formula	space group	system	theory	remark	specific surface energy [J/m²]
TaVO$_{5}$	P2$_{1}$/m	(010) surface plane, 5.6 Å thick film	LDA	doubtful: it includes the strain energy of another functional's geometry	0.75
Mn2Fe3	Fmmm	(010) surface, 7.8 Å film	MACE-MPA-0 (machine-learned potential)	-	2.53
FeSn2	I4/mcm	(101) surface, 6.1 Å film	PET-OMat-S (machine-learned potential)	not the ground state	0.74
ilmenite ZnSnO$_{3}$	-	(0001) surface plane, 18.7 Å thick film	PBEsol	-	0.47
Al$_{2}$BP$_{3}$	I$\bar{4}$m2	(100) surface plane, 7.2 Å thick film	PBEsol	-	0.97
TaAs	I4$_{1}$md	(110) surface plane, 6.1 Å thick film	PBE	-	1.85
PtNiGe$_{2}$	P2$_{1}$/m	(010) surface plane, 7.2 Å thick film	PBE	doubtful: it includes the strain energy of another functional's geometry	1.27
Na$_{2}$S	Fm$\bar{3}$m	(110) surface plane, 20.3 Å thick film	LDA	-	0.48